DFT results

monoclinic Pb3 S1 Se2 (No. 12), under biaxial strain of +3.6% in the (001) plane, other dimensions fixed
functional: r2SCAN+rVV10
elastic strain energy: 26.09 meV/atom
mean in-plane stress σ∥ (positive = tensile): 3.842 GPa

tetragonal Ge1 O4 Ti1 (No. 113), using the HfGeO4 cell parameters
functional: PBEsol
remark: doubtful
ε∞ (isotropic average): 6.709
long-wavelength index of refraction (isotropic average): 2.590

tetragonal B1 In1 N2 (No. 115)
functional: PET-OMat-S+D3(BJ) (machine-learned potential)
formation energy from the elements: -0.10 eV/atom

ZnAl (Cmmm)
functional: LDA
volume per atom: 15.4 Å^3/atom

orthorhombic Co3 Ga8 Tm3 (No. 71)
functional: PBE
unit-cell edge length a: 4.097 Å
b-axis length: 9.619 Å
c-axis length: 12.05 Å

orthorhombic Co1 F4 Fe1 (No. 65), -2.4% strain along the [010] axis, no transverse cell relaxation
functional: SevenNet-0 (machine-learned potential)
lowest ω_opt(Γ) (< 0 if imaginary): 36.03 1/cm

S3 Se1 W2, sheet
functional: HSE06
calculated band gap Eg: 2.46 eV

rhombohedral Li1 Na1 O6 Ta2 (No. 146)
functional: vdW-DF
calculated lowest direct bandgap: 3.364 eV

monoclinic Al1 Ga2 In1 P4 (No. 6)
functional: PBEsol
directionally averaged hole effective mass (harmonic mean): 0.239 m₀

orthorhombic Cu1 Fe1 Pt2 (No. 47), -2% [010] uniaxial strain
functional: PBEsol
unit-cell edge length a: 3.610 Å
b-axis length: 3.796 Å
c-axis length: 3.921 Å
calculated density: 15.75 g/cm^3
average distance from each atom to its closest neighbor: 2.619 Å
shortest center-to-vertex distance in the Fe coordination polyhedron: 2.619 Å
experiment: unstrained Cu1 Fe1 Pt2 (tulameenite, P4/mmm): density 15.62 g/cm³ (calculated from X-ray cell)

hexagonal Pd2 Se1 Te1 (No. 187), biaxial ε∥ = -1%, (0001) plane
functional: PET-MAD-S 1.6 (machine-learned potential)
elastic strain energy: 1.492 meV/atom
mean in-plane stress σ∥ (positive = tensile): -1.223 GPa

hexagonal Y2O3 (No. 164)
functional: revPBE
directionally averaged hole effective mass (harmonic mean): 0.916 m₀